First-principles data

| Compound | Symmetry | System | observed | Method | Remark | Electron affinity [eV] |
|---|---|---|---|---|---|---|
| (010)-oriented orthorhombic Cd2ZnSe3 surface | No. 44 | 6.3 Å film | - | DFT (LDA) | - | 4.23 |
| (101)-oriented rutile SnO2 surface | No. 136 | 10.7 Å film | SnO2 (P42/mnm): electron affinity 4.9 eV | WC | - | 6.44 |
| MgCd2O3 | Cmc21 | (100) surface, 15.8 Å film | - | vdW-DF3-opt2 | - | 5.11 |
| (11-20)-oriented trigonal SrCaAg2As2 surface | No. 164 | 4.5 Å film | - | DFT (r2SCAN) | - | 3.14 |
| (010)-oriented orthorhombic SrAuP surface | No. 36 | 11.5 Å film | - | MS1 | - | 3.69 |
| Hg3ZnS4 | - | (010) film, about 8 Å thick (on the ordered crystal's own axes), with Te for the outermost S | - | BEEF-vdW | - | 4.26 |
| (100)-oriented GdAlO3 perovskite surface | - | 5.3 Å film | - | HSE12s | - | 2.10 |
| (010)-oriented monoclinic Pb5STe4 surface | No. 12 | 9.0 Å film | - | DFT (r2SCAN) | - | 3.65 |
| Cd5Se2Te3 | Imm2 | (100) surface, 4.5 Å film | - | DFT (r2SCAN) | - | 3.42 |
| Ga2S3 | - | ultrathin sheet | - | DFT (r2SCAN) | - | 4.60 |
| (11-20)-oriented rhombohedral AlB3As4 surface | No. 160 | 7.0 Å film | - | DFT (r2SCAN) | - | 4.52 |
| (110)-oriented tetragonal LiGaO2 surface | No. 122 | 9.5 Å film | - | hybrid DFT (HSE06) | - | 2.92 |
| Sc2GaAlN4 | C2/m | (010) surface, 6.1 Å film | - | hybrid DFT (HSE06) | - | 2.06 |
| AsS2 | - | ultrathin sheet | - | hybrid DFT (HSE06) | - | 3.44 |
| (11-20)-oriented rhombohedral In4PSb3 surface | No. 160 | 11.2 Å film | - | DFT (r2SCAN) | - | 4.02 |
| KAuBr3 | - | film with its surfaces parallel to the (100) planes, about 11 Å thick (on the ordered crystal's own axes), with Cl for the outermost Br | - | HISS | - | 5.15 |
| (110)-oriented tetragonal In2GeS surface | No. 122 | 8.5 Å film | - | SCAN | - | 3.93 |
| (110)-oriented cubic LiScPdSn surface | No. 216 | 4.6 Å film | - | DFT (LDA) | - | 2.51 |
| (11-20)-oriented hexagonal KBaSb surface | No. 194 | 6.0 Å film | - | WC | - | 2.25 |
| (110)-oriented tetragonal MgSnN2 surface | No. 122 | 3.4 Å film | - | DFT (PBEsol) | - | 4.27 |
| (11-20)-oriented trigonal InAl2PSb2 surface | No. 156 | 10.7 Å film | - | rev-vdW-DF2 | - | 4.31 |
| (100)-oriented orthorhombic BeZn4Se3Te2 surface | No. 44 | 6.1 Å film | - | DFT (LDA) | - | 4.10 |
| monoclinic V2MnBr6 | No. 12 | ultrathin sheet, 1 layer | - | optB86b-vdW | not the ground state | 4.48 |
| In4AlN3P2 | R3m | (11-20) surface, 5.5 Å film | - | BEEF-vdW | - | 4.69 |
| monoclinic ZrSn2S5Se | No. 8 | ultrathin sheet, 1 layer | - | DFT (LDA) | - | 5.87 |
| (100)-oriented orthorhombic AlBP2 surface | No. 31 | 15.5 Å film | - | HISS | - | 3.55 |
| (100)-oriented monoclinic SrSnS2 surface | No. 11 | 4.2 Å film | - | hybrid DFT (HSE06) | - | 2.13 |
| (111)-oriented cubic Cs2PoI6 surface | No. 225 | 6.8 Å film | - | BLYP+D3(BJ) | - | 3.78 |
| (10-10)-oriented trigonal MgZn5Se4Te2 surface | No. 157 | 18.5 Å film | - | HISS | - | 3.41 |
| (111)-oriented cubic Cs2PoAt6 surface | No. 225 | 13.8 Å film | - | hybrid DFT (HSE06) | - | 4.11 |
| (001)-oriented cubic BaAuGa surface | No. 198 | 6.9 Å film | - | DFT (r2SCAN) | - | 2.79 |
| (110)-oriented cubic SnPo surface | No. 216 | 7.6 Å film | - | mTASK | - | 3.36 |